Calculated properties

[harmonic transition-state theory on RPBE//rev-vdW-DF2] elementary step CCHCHCHC* + * → CHCHC* + CHC* on Ir(100): log10 of the forward rate constant in s⁻¹ (200 °C) = 1.2, log10 of the forward rate constant in s⁻¹ (300 °C) = 3.3, log10 of the forward rate constant in s⁻¹ (400 °C) = 4.8, log10 of the backward rate constant in s⁻¹ (300 °C, per site at unit coverages) = 1.8
[ωB97X-D3(BJ)] the gas-phase ligand exchange ScCp2Cl + SiH3N(CH3)2 → Sc(N(CH3)2)Cp2 + SiH3Cl: Sc-N distance (new bond in the first product) = 2.03 Å, Sc-N Mayer bond order (new bond in the first product) = 0.92, Hirshfeld charge on the Sc in the first product = 0.46 e, Si-Cl distance (new bond in the second product) = 2.05 Å, Si-Cl Mayer bond order (new bond in the second product) = 1.13, Hirshfeld charge on the Si in the second product = 0.34 e
[optB88-vdW on rev-vdW-DF2 geometries] ZrO2(-111) (monoclinic, clean surface), ordered monolayer of the phosphonic acid C12H24F3O3P (R-PO(OH)2 → RPO3H* + H*, R = 12,12,12-trifluorododecyl, H* on a surface anion), 2.25 molecules per nm², 1 per cell (remark: not checked against measurements; protons moved, so the layer isn't quite the equation's product): reaction energy per molecule (from the uncoated surface and the gas, negative if favourable) = -4.68 eV
[ωB97X-D3(BJ)] gas-phase reaction SiH(CH3)3 + H2 → SiH2(CH3)2 + CH4: activation entropy at 298 K and 1 bar (from separated reactants, singlet path) = -111.5 J/(mol K), zero-point contribution to the activation enthalpy (from separated reactants, singlet path) = 11.4 kJ/mol
[DD-RSH-CAM] rutile GeO2 (P42/mnm), Pt on Ge's site: highest stable charge = 2 e, lowest stable charge = 0.00 e
[RPBE//rev-vdW-DF2] CH3NCH2 adsorbed on the Si-terminated TaSi2(10-12) surface precovered with 11.8 Si atoms/nm², 1.53 nm² cell (remark: the same calculation in rev-vdW-DF2 missed its lab check on clean surfaces): adsorption energy (negative if bound) = -1.29 eV, change in adsorption energy from the clean surface (positive if weaker) = -0.34 eV
[PBE0-D3(BJ)//ωB97X-D3(BJ)] product complex of the gas-phase ligand exchange MoO2(acac)2 + BH3 → MoH(O)2(acac) + BH2OC(CH3)(CHC(CH3)(O)), singlet; acac: acetylacetonate (remark: not checked against measurements): enthalpy at 298 K relative to the separated reactants = -116.2 kJ/mol
[DD-r2SCAN] wurtzite AlN, Na substitutional on Al (NaAl), net spin 2 μB at charge 0 and 1 μB at charge -1, in a metastable form at charge -1 (remark: such values missed their lab check): relaxation energy (charge 0, from the geometry of charge -1) = 0.77 eV, Huang Rhys factor (charge 0, from the geometry of charge -1) = 12, effective phonon energy (charge 0, along the 0/-1 configuration coordinate) = 57 meV, relaxation energy (charge -1, from the geometry of charge 0) = 0.84 eV, Huang Rhys factor (charge -1, from the geometry of charge 0) = 12, effective phonon energy (charge -1, along the 0/-1 configuration coordinate) = 62 meV
[DFT-HSE06] α-Al2O3 (R-3c), Cl on O's site next to interstitial O, charge 0, spin 1/2, about C1 symmetry, nucleus: Al with 7 O at 1.86 to 2.17 Å, 1.86 Å from the atom with the most spin (remark: this charge is never the stable one; the isotropic part lacks core polarization): isotropic ²⁷Al hyperfine coupling a = -32.8 MHz, axial ²⁷Al hyperfine coupling b (A∥ = a + 2b) = 0.80 MHz
[RPBE] NbN (Fm-3m), under a constant hydrostatic tension of 2 GPa (remark: in r2SCAN the structure is unstable, or nearly so, even before it's strained): lattice constant a = 4.452 Å [measured: NbN (rock salt, Fm-3m) at ambient pressure: a = 4.42 Å]
[r2SCAN+rVV10] unsupported 8-cation-layer Hf0.5Zr0.5O2 (201) slab cleaved from the antipolar Pbca phase, indexed on a 10.0 × 5.2 × 5.1 Å cell, Hf and Zr in alternate planes, with 3 H2O taken up on each face per 75 Å² cell (remark: not checked against measurements): surface stress along the cell's 5.24 Å edge (positive if tensile) = -1.09 N/m, surface stress perpendicular to the cell's 5.24 Å edge (positive if tensile) = 1.36 N/m, magnitude of the shear surface stress along the cell's 5.24 Å edge = 0.04 N/m
[DFT-PBEsol] diffusion of the pair of substitutional C and a vacancy on Si sites along the coincidence interface of tetragonal MoSi2(110) with Ta-terminated WC-type TaN(0001), matched at 4:9 surface cells, rotated by 0.1°, TaN strained by 2.8% and 2.5% (remark: the same calculation in r2SCAN missed its lab check; an idealized interface; may be too low, as the bulk's cell is small): segregation energy from the same defect in bulk MoSi2 (negative if bound) = -3.23 eV
[r2SCAN with semicore states] amorphous In-Ga-Zn oxide (In:Ga:Zn = 1:3:6), Zn atom (bonded to 4 O at 1.94 to 2.09 Å), defect-free, quenched sample 6 (remark: such values missed their lab check; a learned potential made the glass): quadrupole coupling C_Q of ⁶⁷Zn = 21.8 MHz
[DFT-r2SCAN] amorphous InGaO_x (In/Ga = 1/1), O atom (bonded to 2 In and 1 Ga; 2.54 Å from the defect) at an O vacancy with one H 3.2 Å away (charge -1; as H on metal; the missing O was bonded to 1 In and 2 Ga; the metals nearest to the vacant site are In at 1.7 Å, Ga at 1.7 Å, Ga at 2.2 Å, Ga at 2.6 Å and Ga at 3.5 Å) (remark: not checked against measurements; a learned potential made the glass; metals trap two of the electrons, and in HSE06 such forms are almost never as stable as charge +1; includes a lasting rearrangement of the glass; without the cell's charged background, about 0.2 eV higher per unit of positive charge; with the core hole its sign may differ): initial-state O 1s binding-energy shift (relative to its element's mean in the defect-free film) = 0.03 eV, initial-state O 1s binding-energy shift (relative to the same atom without the defect) = 0.05 eV
[DFT-r2SCAN] amorphous Ga-Zn oxide (Ga:Zn = 1:2), O atom (bonded to 1 Ga and 2 Zn; 3.93 Å from the defect) at an O vacancy (charge +2; the missing O was bonded to 1 Ga and 2 Zn; nearest metals Zn at 2.3 Å, Zn at 2.6 Å, Ga at 2.9 Å, Zn at 3.1 Å and Zn at 3.1 Å) (remark: such values missed their lab check; a learned potential made the glass): quadrupole coupling C_Q of ¹⁷O = 4.08 MHz, field-gradient asymmetry η = 0.56
[r2SCAN+rVV10] OH-terminated amorphous HfO2 (6.7 OH nm⁻²), reaction O-H* + Si2Cl6 → O-Si(SiCl3)Cl2* + HCl (first ligand exchange; SiCl3 = trichlorosilyl), 1.19 nm² cell (remark: one patch of a glass that a learned potential made; other bonds change too): highest occupied level of the slab (after the step, with any gaseous product gone, relative to vacuum) = -6.05 eV, lowest unoccupied level of the slab (after the step, with any gaseous product gone, relative to vacuum) = -1.77 eV, change in the cell's outward dipole (after the step, with any gaseous product gone, from the surface before the step) = -0.20 e Å
[DFT-HSE06] O vacancy near the SiO2/4H-SiC(1-100) interface, 0.4 Å into the amorphous SiO2 from interface 1, at a site bonded to 2 Si (remark: one site in one model; its rebonding leaves an atom further out short of a bond; involves a charge that breaks a bond of the interface's own; this method missed its lab check): effective correlation energy U (charge 0) = 2.62 eV, effective correlation energy U (charge -1) = 0.51 eV
[B2GP-PLYP-D3(BJ)//ωB97X-D3(BJ)] the gas-phase ion-pair formation e⁻ + CoCp(CO)(NMe3) → Co(CO)(NMe3)⁺ + Cp⁻ + e⁻ (remark: not checked against measurements; the double hybrid and the other functionals disagree; a ground state's spin is unsure; spin-contaminated): thermochemical threshold energy at 0 K = 5.98 eV
[rev-vdW-DF2 on r2SCAN+rVV10 geometries] amorphous SiBCN with 8% H (modelled as Si28B24N54C8H10), reaction B-C + HBr → B-Br + H-C of one molecule with one B-C bond, at the bond with the lowest transition state found (remark: barely checked against measurements; the glass is a bond-switching model; this glass's gap and easiest reactions may be those of defects; probably about 0.2 eV too low, to judge by coupled cluster on molecules; the molecule may have easier ways to react): activation barrier (from the molecule's lowest state beside the bond) = 2.15 eV
[PBEsol on HSE06 geometries] diamond-cubic Ge (Fd-3m), In on Ge's site next to S on Ge's site, at the measured lattice, charge 0, spin 1/2, about C3v symmetry, nucleus: Ge with 4 Ge at 2.45 to 2.46 Å, 3.92 Å from the atom with the most spin, mean of 6 alike (remark: the cell is far too small for this state; sensitive to the k-mesh; rough, as it's sensitive to the k-mesh; the isotropic part lacks core polarization): isotropic ⁷³Ge hyperfine coupling a = -18.1 MHz, axial ⁷³Ge hyperfine coupling b (A∥ = a + 2b) = -0.38 MHz
[DFT-HSE06] ZrSiO4 (I4_1/amd, no. 141), P substitutional on Si neighboring interstitial H (P(Si)–H(i)), in its lowest form at each charge (remark: it may have changed its form; not checked against measurements): transition level above the valence band top at a hydrostatic volume change of -1.5% (0/-2) = 5.962 eV
[DFT-PBEsol] Nb3 cluster on freestanding monolayer MoS2 with one in 16 top S atoms missing, unreacted with the surface (remark: the same calculation in r2SCAN+rVV10 missed its lab check; rests on an intact structure that is metastable against reacting with the surface; the flat form isn't level): energy of the heaped or upright form less the flat-lying form = 0.63 eV
[optB88-vdW//rev-vdW-DF2] surface dissociation step SiH2SiH2(ad) → 2 SiH2(ad) on Ti5Si3(0001), Si/Ti termination (remark: not checked against measurements; the program warned about an electronic state): reaction energy (each species adsorbed separately) = -0.57 eV
[DFT-r2SCAN] amorphous phase of In-Ga-Zn-O with 10:1:1 cation stoichiometry, O atom (bonded to 2 In, 1 Ga and 1 Zn; 2.98 Å from the defect) at an O vacancy holding one H (charge +1; as H on metal; the missing O was bonded to 3 In and 1 Ga; nearest metals Ga at 1.9 Å, In at 2.3 Å, In at 2.5 Å, In at 2.8 Å and In at 3.5 Å) (remark: such values missed their lab check; a learned potential made the glass): quadrupole coupling C_Q of ¹⁷O = 3.18 MHz, field-gradient asymmetry η = 0.43